* fluorite CaF2, Ca vacancy (VCa), total magnetic moment 1 μB for q = -1 and 0 μB for q = -2: HSE06 hybrid DFT (remark: such energies were too low in their lab check) vertical emission energy if radiative (electron capture at charge -1) 3.94 eV, vertical photoionization energy (electron release from charge -2) 9.02 eV, vertical emission energy if radiative (hole capture at charge -2) 0.43 eV, vertical photoionization energy (hole release from charge -1) 5.50 eV